First-principles data

| crystal | case | functional | remark | common logarithm of the net per-site reaction rate in s⁻¹ at 150 °C, competition from other reactions ignored | common logarithm of the net per-site reaction rate in s⁻¹ at 250 °C, competition from other reactions ignored | common logarithm of the net per-site reaction rate in s⁻¹ at 350 °C, competition from other reactions ignored | common logarithm of the net per-site reaction rate in s⁻¹ at 450 °C, competition from other reactions ignored |
|---|---|---|---|---|---|---|---|
| β-phase Si3N4(0001) covered by 6.0 OH and 6.0 NH per nm² | reaction O-H* + butanal → O-(butanal·H)*, 1.50 nm² supercell, gas pressure 10 Pa | transition-state theory on optB88-vdW//r2SCAN+rVV10 | r2SCAN+rVV10 missed its lab check on sticking probabilities; an unconfirmed saddle; the product can fall back, so it assumes a further step that takes 1 s; the slab has a lower form; with estimated vibrations | -5.9 | -7.6 | -8.7 | -9.5 |